Simulation summary

hexagonal SrAuBi (P63mc, #186) by DFT-r2SCAN → formation energy -0.85 eV per atom